Computed values

Formula; Symmetry; Case; Theory; Remark; Absolute Seebeck coefficient S(T = 600 K) at doping level N = 1e+18 cm⁻³ [μV K⁻¹]; Absolute Seebeck coefficient S(T = 600 K) at doping level N = 1e+19 cm⁻³ [μV K⁻¹]; Absolute Seebeck coefficient S(T = 600 K) at doping level N = 1e+20 cm⁻³ [μV K⁻¹]; Absolute Seebeck coefficient S(T = 600 K) at doping level N = 1e+21 cm⁻³ [μV K⁻¹]
rhombohedral scandium dihydrogen phosphate; R3c, No. 161; p-type conduction; r2SCAN + spin-orbit coupling; The holes are so heavy that they may hop rather than move in bands, which the calculation assumes; 772; 574; 376; 178